crystal, space group, system, theory, result
Na6In5SnSb6, P31m, (0001) surface, the study of adsorption in HSE06 (starting from r²SCAN's structures), H adsorption energy (HSE06) -0.071 eV
CuW7(P2O7)8, P-1, -, r²SCAN+U, theoretical band gap 1.06 eV
Pb₂OF₂, "P4₂/nmc, #137", -, HSE06, theoretical band gap 3.75 eV
Ba₄PtTi₃O₁₂, "R3̄m, #166", -, r2SCAN, rigidity modulus 64 GPa; Young's modulus 165 GPa
Ti₄FeZn, "P4/mmm, #123", -, r2SCAN, bulk elastic modulus 138 GPa
YCo₄B, "P6/mmm, #191", -, r2SCAN, ΔH_f -0.21 eV atom⁻¹
CsAgZrTe₃, "Cmcm, #63", -, r²SCAN+rVV10, net magnetization 0.00 μ_B/atom
CdZn7Se8, F-43m, -, r²SCAN+rVV10, ΔH_f -0.80 eV atom⁻¹
Mg₂₆PdSe₂₇, "Fm3̄m, #225", -, B3LYP, theoretical band gap 1.40 eV
Y₆BiS₃, "P2₁/m, #11", neutral missing Y atom, r2SCAN, neutral vacancy formation energy E_f for the lowest-electronegativity element 1.67 eV; vacancy-induced change in total magnetic moment -0.76 Bohr magnetons
GaSiSe, "R3̄m, #166", start: r²SCAN, G0W0@r²SCAN, minimum direct G0W0 band gap (r2SCAN starting point) 2.00 eV; smallest vertical gap minus band gap by single-shot GW on r2SCAN orbitals 0.00 eV
V2Mn3Ga, Cmmm, (010) surface, r2SCAN, H adsorption energy (r2SCAN) -0.107 eV; E_ads of CO (r2SCAN) -0.79 eV; r²SCAN adsorption energy difference ΔE_H − ΔE_CO 0.68 eV
Ta₅Ga₂C₃, "R3̄m, #166", -, PBEsol, rigidity modulus 143 GPa; Young's modulus 356 GPa
Ag7SeS3, Cm, (31-1) surface, r2SCAN, H adsorption energy (r2SCAN) -0.50 eV; Cl adsorption energy (r2SCAN) -0.05 eV; r2SCAN-calculated ΔΔE_ads(H − Cl) -0.46 eV
NaInO2, R-3m, -, r2SCAN, bulk elastic modulus 105 GPa
SrIr₂Al₅, "Immm, #71", -, r2SCAN, rigidity modulus 45 GPa; Young's modulus 109 GPa